formula; symmetry; system; theory; calculated band gap [eV]; experiment
zinc hydride; P4_2/mnm; -; AM05; 0.86; -
SiGe; P-4m2; -; HSE06 hybrid DFT; 1.04; Si0.5Ge0.5 (alloy, amorphous): optical gap = 1.43 eV (film, hydrogenated a-Si,Ge:H, about 50 at.% Ge, magnetron sputtered, Tauc plot)
Ca4P2ClI; R-3m; -; HSE06 hybrid DFT; 2.39; -
Ce3Pt4Ge2Si2; Immm; -; HSE06 hybrid DFT; 0.00; -
HfTi3O8; P422; on the lattice of HfZr3O8; HSE06 hybrid DFT; 3.31; -
MgCdZn4S2Se4; P1; -; DFT-LDA; 1.26; -
C2H3AgClN; P2_1/m; -; HSE06+D3(BJ); 4.36; -
Be2Zn3S5; R3m; at 5 GPa; HSE06 hybrid DFT; 3.68; -
Ce2AsCl2I; P4mm; -; HSE06 hybrid DFT; 0.00; -
ScSiNO2; Imma; -; PBE0; 3.61; -
AlBN2; Pmm2; at 8 GPa; DFT-LDA; 2.47; -
tetraphosphorus nonasulfide; P2_1/c; +2% uniaxial strain along [100]; r2SCAN+D3(BJ); 2.85; -
Cu2CdGeS2Te2; Fmm2; +1.5% uniaxial strain along [001]; HSE06 hybrid DFT; 0.83; -
CdTiN2; P3m1; -; HSE06 hybrid DFT; 1.69; -
PdAgBr6; C2/m; -; r2SCAN+D3(BJ); 0.00; -
ZnSc2O; R-3m; on the lattice of MgSc2O; DFT (PBEsol); 0.00; -
LiMgCu12Al2; Imm2; -; r2SCAN meta-GGA; 0.00; -
HfTiS3Se; Cm; +5.4% shear strain between [001] and [010]; r2SCAN+rVV10; 0.34; -
GaAlN2; Cm; -; r2SCAN meta-GGA; 3.48; -
LaZnGeI; R-3m; +3.6% biaxial strain in the (0001) plane; HSE06+D3; 0.97; -
Ti4NbGa3; I4/mmm; -; HSE06 hybrid DFT; 0.00; -
CaAl2Te4; I422; -; HSE06 hybrid DFT; 2.07; -
MoRuCo; P63/mmc; +2.25% uniaxial strain along [1-100]; HSE06 hybrid DFT; 0.00; -
triclinic tetrathiafulvalene (C6H4S4); -; at 1 GPa; DD-r2SCANH; 3.29; -